{"compound": "a-HfO2 with OH coverage of 6.7 nm⁻²", "system": "Si atom (in Br3Si; bonded to 3 Br, and to O of the surface) of reacted SiBr4 (split into Br3Si (on O) and Br (on Hf)), surface coverage 0.84 nm⁻²", "method": "HSE06 ΔSCF on r²SCAN+rVV10 geometries", "remark": "its lab check passed, but had no case like this; one small patch, and a learned potential made the glass; other products may be lower", "Si 2p3/2 binding energy (referenced to the vacuum level of the adsorbate-free surface, calibrated to one measured line) [eV]": 107.31}
{"compound": "ZnO (zinc oxide)", "system": "Zn-site Si complexed with Zn-site Ag, net charge +1 e", "method": "DFT-r2SCAN", "remark": "such values missed their lab check, which had only other elements", "initial-state chemical shift of the zinc 2p binding energy for one atom 3.6 Å from the centre of the defect, referenced to the perfect lattice [eV]": 0.78, "initial-state Zn 2p core-level binding energy shift relative to pristine bulk for an atom 4.3 Å from the defect center (3rd highest value among 3 inequivalent site types at that distance) [eV]": 0.09, "initial-state ΔEB(Zn 2p) w.r.t. perfect crystal (one atom at r = 4.3 Å from defect center, 2nd highest value of 3 site types at this r) [eV]": 0.15, "initial-state Zn 2p core-level binding energy shift relative to pristine bulk, averaged over 3 atoms at 4.3 Å from the defect center (highest value among 3 inequivalent site types at that distance) [eV]": 0.78, "initial-state chemical shift of the zinc 2p binding energy for one atom 4.4 Å from the centre of the defect, referenced to the perfect lattice [eV]": 0.78, "initial-state Zn 2p ΔBE referenced to the defect-free host (1 atom, distance to defect center 4.9 Å, algebraic minimum over 2 nonequivalent sites at that distance) [eV]": 0.05}
{"compound": "the gas-phase protolysis Sn(CH3)4 + HI → Sn(CH3)3I + CH4", "method": "ωB97M-V//ωB97X-D3(BJ)", "enthalpy of reaction at 298 K [kJ mol⁻¹]": -143.6, "Gibbs free energy of the products relative to the reactants at 100 °C and 1 bar [kJ mol⁻¹]": -143.7, "Gibbs free energy of the products relative to the reactants at 200 °C and 1 bar [kJ mol⁻¹]": -143.4, "Gibbs free energy of the products relative to the reactants at 300 °C and 1 bar [kJ mol⁻¹]": -142.9, "Gibbs free energy of the products relative to the reactants at 400 °C and 1 bar [kJ mol⁻¹]": -142.3}
{"compound": "bixbyite indium(III) oxide", "system": "vanadium diffusing interstitially, path: the lowest for long-range travel, charge +3", "method": "DFT-r2SCAN", "remark": "energies and stresses disagree on it; not checked against measurements", "migration volume ΔVm = ∂Em/∂P [Å^3]": 6.6}
{"compound": "clean GaSb(110)", "system": "etch step NF3(g) → F (on 1 Ga) + NF2 (on 1 Sb) (NF3 breaking its N-F bond), in-plane cell area of 1.58 nm²", "method": "HSE06-D3(BJ)//r²SCAN+rVV10", "remark": "not checked against measurements", "adsorption energy of the pre-reaction complex (negative if exothermic) [eV]": -0.15, "energy of reaction (infinitely separated reactants to product) [eV]": -1.96}
{"compound": "Mg_Ir in a-Ir45Ta55", "system": "arithmetic mean over sites", "method": "RPBE on r²SCAN geometries", "remark": "not checked against measurements; a learned potential made the glass; only 2 sites gave a value; sites were chosen for an easy hop of the host's atom", "Eb(solute–V_Ir), neighbouring pair, positive for attraction [eV]": -0.27}
{"compound": "one-third dissociated H2S monolayer on zinc-blende ZnS(110) (one molecule per surface Zn, fragments SH and H)", "system": "band of the bend of SH bonded to Zn (one mode per cell) at the reacting site before the step S-H* + HfCl4 → S-HfCl3* + HCl, simulation cell of 1.2 nm²", "method": "DFT-PBEsol", "remark": "not checked against measurements; rough, from few k-points", "per-cell infrared absorption intensity summed over x and y in the surface plane [km/mol]": 17}
{"compound": "a free-standing (101) film of 6 cation layers cut from tetragonal (P42/nmc) HfO2", "system": "indexed on a 3.6 × 3.6 × 5.2 Å cell, bare, doped with 1 Ta for Hf and 1 N for O per 45 Å² cell, dopants in the middle layers", "method": "r²SCAN+rVV10", "remark": "not checked against measurements; the doped film is only metastable", "average bond-vector change from doping in the 1-from-surface cation layer, both-face mean [angstrom]": 0.03, "average bond-vector change from doping in the 2-from-surface cation layer, both-face mean [angstrom]": 0.06, "average bond-vector change from doping in the 3-from-surface cation layer, both-face mean [angstrom]": 0.11}